First-principles data

At the r²SCAN+rVV10//rev-vdW-DF2 level, the reaction Ir(EtCp)(chd)* + O* → Ir(chd)* + cyclo[C(CH2CH3)(O)CHCHCHCH]* on Ir(100) (chd: 1,3-cyclohexadiene) (remark: the same calculation in rev-vdW-DF2 missed its lab check; an adsorbed state has a lower form, perhaps behind a barrier; DFT didn't follow the whole path) shows a ΔE‡ from the separately adsorbed reactants of 0.28 eV.

According to optB88-vdW//rev-vdW-DF2, the reaction cyclo[C(CHO)CHCHCHCH]* + O* → cyclo[C(CO)CHCHCHCH]* + OH* on Rh(100) (remark: the same calculation in rev-vdW-DF2 missed its lab check) has a ΔE‡ from the separately adsorbed reactants of 0.94 eV.

According to r²SCAN+rVV10//rev-vdW-DF2, the reaction ScBr3* + Si* → ScBr2* + SiBr* on Sc/Si-terminated ScSi(010) (axes c < a < b) (remark: the same calculation in rev-vdW-DF2 missed its lab check) has a ΔE‡ from the separately adsorbed reactants of 1.89 eV.

At the optB88-vdW//rev-vdW-DF2 level, the reaction PtCl2(CO)2* + H* → PtCl(CO)2* + HCl* on Si-terminated PtSi(011) (axes b < a < c) precovered with 2.5 H per nm² (cell cross-section 1.58 nm^2) (remark: the same calculation in rev-vdW-DF2 missed its lab check on clean surfaces' barriers; a pose with a barely broken bond is lower; an adsorbed state may be short-lived; it may split as it lands; the barrier may be too high, as the path starts above the reactants' lowest state) shows a ΔE‡ from the separately adsorbed reactants of 1.04 eV.

According to RPBE//rev-vdW-DF2, the reaction H2* + Cl* → HCl* + H* on Si-terminated CoSi2(111) precovered with 9.9 Cl per nm² (1.12 nm² cell) (remark: the surface itself rearranges; the layer rearranges into a lower form than its reference; the layer has a lower arrangement that the search missed; the barrier may be too high, as the path starts above the reactants' lowest state; may include a further rebuilding of the surface) has a ΔE‡ from the separately adsorbed reactants of 2.46 eV and a reverse activation barrier from the separately adsorbed products of 2.97 eV.

At the rev-vdW-DF2 level, the reaction Al(CH3)2Cl2* + ZrCl3* → Zr(CH3)Cl3* + Al(CH3)Cl2* on Al-terminated D023-ZrAl3(110) (remark: this method missed its lab check; the saddle is only one stage's, and another may be higher; DFT didn't follow the whole path) shows a ΔE‡ from the separately adsorbed reactants of 0.66 eV.

At the RPBE//rev-vdW-DF2 level, the reaction Ru(acac)2(CO)2* + O* → Ru(acac)2(CO)* + CO2* on Ru(10-15) precovered with 5.9 O per nm² (1.69 nm² cell, acac: acetylacetonate) (remark: the layer rearranges into a higher form than its reference, and a lower one may exist; the search may have missed a lower arrangement of the layer; the barrier may be too low, as DFT didn't follow the whole path; DFT didn't follow the whole path) shows a ΔE‡ from the separately adsorbed reactants of 1.78 eV.

At the rev-vdW-DF2 level, the reaction Sc(acac)3* + H* → Sc(acac)2* + Hacac* on Al/Sc-terminated Al3Sc(111) precovered with 6.9 H per nm² (2.03 nm² cell, Hacac: acetylacetone (enol), acac: acetylacetonate) (remark: this method missed its lab check on clean surfaces' barriers; the saddle has no imaginary mode on a rigid slab; the layer rearranges into a higher form than its reference, and a lower one may exist; the search may have missed a lower arrangement of the layer; the barrier may be too low, as DFT didn't follow the whole path; DFT didn't follow the whole path) shows a ΔE‡ from the separately adsorbed reactants of 2.16 eV.

At the optB88-vdW//rev-vdW-DF2 level, the Langmuir–Hinshelwood step RuCl4(a) + Al(a) → RuCl3(a) + AlCl(a) on the Al/Ru-terminated (110) face of RuAl (remark: the same calculation in rev-vdW-DF2 missed its lab check) shows a ΔE‡ from the separately adsorbed reactants of 0.68 eV.

At the rev-vdW-DF2 level, the reaction HfNBr2* + H* → HfNBr* + HBr* on the Hf/N-terminated HfN(100) surface (remark: this method missed its lab check; freeing the products takes more than this barrier; a much lower path may exist; the path's real top is probably higher; only an estimate, as no saddle converged; a reactant or product has no intact minimum) shows a ΔE‡ from the separately adsorbed reactants of 3.10 eV.

According to rev-vdW-DF2, the step NH3* + F* → NH2* + HF* on the η2-CuAl(001) surface terminated by Al/Cu (setting b < c < a) (remark: this method missed its lab check; a lower minimum lies just before the saddle) has a ΔE‡ from the separately adsorbed reactants of 1.75 eV.

At the rev-vdW-DF2 level, the reaction Mo((CH3)3CN)2(N(CH3)2)2* + O* → Mo(CH3C(CH2)(CH3)N)((CH3)3CN)(N(CH3)2)2* + OH* on Mo(321) precovered with 7.8 O per nm² (cell cross-section 1.67 nm^2) (remark: this method missed its lab check on clean surfaces' barriers; the layer rearranges into a higher form than its reference, and a lower one may exist; it may split as it lands) shows a ΔE‡ from the separately adsorbed reactants of 1.41 eV.

According to rev-vdW-DF2, the reaction NiCp2* + H* → Ni(Cp)* + CpH* on Ni(111) (remark: this method missed its lab check; the path may rise further; only an estimate, as no saddle converged) has a ΔE‡ from the separately adsorbed reactants of 0.68 eV.

At the RPBE//rev-vdW-DF2 level, the reaction Al(CH3)2Cl2* + TiCl3* → Ti(CH3)Cl3* + Al(CH3)Cl2* on Al-terminated Al3Ti(110) (remark: the barrier may be too low, as DFT didn't follow the whole path; only an estimate, as no saddle converged) shows a ΔE‡ from the separately adsorbed reactants of 0.94 eV.

At the rev-vdW-DF2 level, the reaction Co(tmeda)Cl2* + AlCl3* → Co(tmeda)Cl* + AlCl4* on Al/Co-terminated CoAl(110) (tmeda: tetramethylethylenediamine) (remark: this method missed its lab check; the program warned about an electronic state; a lower minimum lies just before the saddle; only an estimate, as no saddle converged; further bonds break past the saddle) shows a ΔE‡ from the separately adsorbed reactants of 0.37 eV.

At the rev-vdW-DF2 level, the reaction Cu(hfac)(vtms)* + H* → Cu(vtms)* + Hhfac* on Cu(111) (Hhfac: hexafluoroacetylacetone (enol), hfac: hexafluoroacetylacetonate, vtms: vinyltrimethylsilane, SiC5H12) (remark: this method missed its lab check; the saddle is only one stage's, and another may be higher; DFT didn't follow the whole path) shows a ΔE‡ from the separately adsorbed reactants of 0.88 eV.